{"compound": "Ge₂Hf₃ (100) surface", "space_group": "P4/mbm", "system": "14.2 Å film", "method": "rev-vdW-DF2", "average DOS within approximately ±0.2 eV of the Fermi level [states/eV per atom]": 0.802}
{"compound": "TaGe2", "space_group": "P6222", "system": "(0001) surface, 6.8 Å film", "method": "rSCAN", "average DOS within approximately ±0.2 eV of the Fermi level [states/eV per atom]": 0.590}
{"compound": "rocksalt BiY (001) surface", "space_group": "Fm-3m", "system": "12.5 Å film", "method": "WC", "average DOS within approximately ±0.2 eV of the Fermi level [states/eV per atom]": 0.140}
{"compound": "NbP₂Ta (010) surface", "space_group": "Pmm2", "system": "8.3 Å film", "method": "GGA-PBEsol", "average DOS within approximately ±0.2 eV of the Fermi level [states/eV per atom]": 0.601}
{"compound": "Pd5Ni", "space_group": "P-3m1", "method": "r²SCAN", "average DOS within approximately ±0.2 eV of the Fermi level [states/eV per atom]": 0.980, "spin polarization near EF [%]": -52.31, "largest on-site spin moment [μ_B]": 1.164}
{"compound": "Al₄Ba (100) surface", "space_group": "I4/mmm", "system": "11.4 Å film", "method": "GGA-PBE", "remark": "doubtful", "average DOS within approximately ±0.2 eV of the Fermi level [states/eV per atom]": 0.443}
{"compound": "Ni3Ga", "space_group": "Pm-3m", "system": "(111) surface, 8.1 Å film", "method": "WC", "average DOS within approximately ±0.2 eV of the Fermi level [states/eV per atom]": 0.991, "spin polarization near EF [%]": -38.75, "largest on-site spin moment [μ_B]": 0.304}
{"compound": "CrSi₄W", "space_group": "Cmmm", "method": "GGA-PBE", "remark": "doubtful", "average DOS within approximately ±0.2 eV of the Fermi level [states/eV per atom]": 0.115}